MEAM (force field) predicts that Co₇Ni (Pmm2) ((001) plane strained biaxially by +1.5%, remaining dimensions unchanged) has a strain energy per atom of 6.944 meV atom⁻¹ and an average in-plane stress (tensile positive) of 6.462 GPa.
DFT-PBE gives MgSnAs₂ (P3m1) a ΔHf of -0.26 eV per atom.
DFT-PBE predicts that Ba₂ZrTiO₆ (P4/mmm) has a ΔHf of -3.18 eV per atom.
PBE0 predicts that Al₃PAs₂ (P3m1) (+0.5% equibiaxial strain in (0001)) has a calculated smallest direct gap of 3.606 eV.